DFT-r2SCAN run on ZrNbC2 (R-3m) finished: elongation of the equilibrium shape = 1, flatness of the equilibrium shape = 1, share of the equilibrium shape on its main form of face = 100 %, mean surface energy of the equilibrium shape = 1.582 J/m², formation energy of a 5 nm particle = -0.667 eV per atom, sphericity of the equilibrium shape = 0.81